Ti5Si3(10-10) [P6_3/mcm]/BaZnF4(010) [Cmc2_1] interface by r²SCAN+rVV10 with HSE06 band edges (remark: this method failed a lab check: a barrier's change between two metals on one substrate) => ΦBn 0.329 eV, ΦBp 6.84 eV
NiGa on InAlP2(001) by r²SCAN with HSE06 band edges (remark: this method failed a lab check: a barrier's change between two contacts on one III–V crystal; this method failed a lab check: a barrier's change between two nitrides or other such compounds on Si or Ge) => ΦBn 1.22 eV, ΦBp 1.01 eV